DFT results

SiSeS [P2₁/c, #14], temperature: 300 | Boltzmann equation in the hybrid HSE06+D3 | direction-averaged lattice thermal conductivity κ_lat at 300 K from the HSE06 phonon BTE 3.50 W m⁻¹ K⁻¹ | HSE06 Boltzmann-transport lattice thermal conductivity κl along the poorest-conducting direction at 300 K 1.03 W m⁻¹ K⁻¹ | ratio of κL along the most conductive direction to that along the least conductive at 300 K (Boltzmann transport, HSE06) 6.12 | phonon ⟨Γ/ω⟩ at 300 K (HSE06, BTE) 0.92 % | off-diagonal fraction κOD/κL at 300 K from phonon Boltzmann transport at the HSE06 level 2.03 %
magnesium zinc sulfide MgZn₂S₃ [Cmc2₁, #36], temperature: 300 | Boltzmann equation in the hybrid HSE06 | direction-averaged lattice thermal conductivity κ_lat at 300 K from the HSE06 phonon BTE 15.50 W m⁻¹ K⁻¹ | HSE06 Boltzmann-transport lattice thermal conductivity κl along the poorest-conducting direction at 300 K 14.42 W m⁻¹ K⁻¹ | ratio of κL along the most conductive direction to that along the least conductive at 300 K (Boltzmann transport, HSE06) 1.16 | phonon ⟨Γ/ω⟩ at 300 K (HSE06, BTE) 1.28 % | off-diagonal fraction κOD/κL at 300 K from phonon Boltzmann transport at the HSE06 level 0.93 %
yttrium nickel manganese oxide Y₄NiMn₃O₁₂ [P1̄, #2], temperature: 300 | Boltzmann equation in the hybrid HSE06 (remark: without scattering by spins, k-mesh untested) | direction-averaged lattice thermal conductivity κ_lat at 300 K from the HSE06 phonon BTE 5.39 W m⁻¹ K⁻¹ | HSE06 Boltzmann-transport lattice thermal conductivity κl along the poorest-conducting direction at 300 K 4.87 W m⁻¹ K⁻¹ | ratio of κL along the most conductive direction to that along the least conductive at 300 K (Boltzmann transport, HSE06) 1.21
CaAl₉HfO₁₅(BO₃) [P6₃/m, #176], temperature: 300 | Boltzmann equation in the hybrid HSE06 | direction-averaged lattice thermal conductivity κ_lat at 300 K from the HSE06 phonon BTE 5.53 W m⁻¹ K⁻¹ | HSE06 Boltzmann-transport lattice thermal conductivity κl along the poorest-conducting direction at 300 K 4.57 W m⁻¹ K⁻¹ | ratio of κL along the most conductive direction to that along the least conductive at 300 K (Boltzmann transport, HSE06) 1.63 | phonon ⟨Γ/ω⟩ at 300 K (HSE06, BTE) 1.29 % | off-diagonal fraction κOD/κL at 300 K from phonon Boltzmann transport at the HSE06 level 19.12 %
double perovskite La₂MnTiO₆, temperature: 300 | Boltzmann equation in the hybrid HSE06 (remark: without scattering by spins) | direction-averaged lattice thermal conductivity κ_lat at 300 K from the HSE06 phonon BTE 3.35 W m⁻¹ K⁻¹ | HSE06 Boltzmann-transport lattice thermal conductivity κl along the poorest-conducting direction at 300 K 2.75 W m⁻¹ K⁻¹ | ratio of κL along the most conductive direction to that along the least conductive at 300 K (Boltzmann transport, HSE06) 1.35
Cr₂SiO₄ [Fddd, #70], temperature: 300 | Boltzmann equation in the hybrid HSE06 (remark: without scattering by spins) | direction-averaged lattice thermal conductivity κ_lat at 300 K from the HSE06 phonon BTE 14.72 W m⁻¹ K⁻¹ | HSE06 Boltzmann-transport lattice thermal conductivity κl along the poorest-conducting direction at 300 K 6.39 W m⁻¹ K⁻¹ | ratio of κL along the most conductive direction to that along the least conductive at 300 K (Boltzmann transport, HSE06) 3.59
strontium manganese phosphide SrMn₂P₂ [I4/mmm, #139], temperature: 300 | Boltzmann equation in the hybrid HSE06 (remark: without scattering by spins) | direction-averaged lattice thermal conductivity κ_lat at 300 K from the HSE06 phonon BTE 3.49 W m⁻¹ K⁻¹ | HSE06 Boltzmann-transport lattice thermal conductivity κl along the poorest-conducting direction at 300 K 1.99 W m⁻¹ K⁻¹ | ratio of κL along the most conductive direction to that along the least conductive at 300 K (Boltzmann transport, HSE06) 2.13
magnesium palladium telluride MgPdTe [F4̄3m, #216], temperature: 300 | Boltzmann equation in the hybrid HSE06 (remark: without scattering by electrons; metallic, and in good metals electrons carry most of the heat; the lattice part leaves out scattering by electrons, so may be too high) | direction-averaged lattice thermal conductivity κ_lat at 300 K from the HSE06 phonon BTE 4.89 W m⁻¹ K⁻¹ | HSE06 Boltzmann-transport lattice thermal conductivity κl along the poorest-conducting direction at 300 K 4.89 W m⁻¹ K⁻¹ | ratio of κL along the most conductive direction to that along the least conductive at 300 K (Boltzmann transport, HSE06) 1.00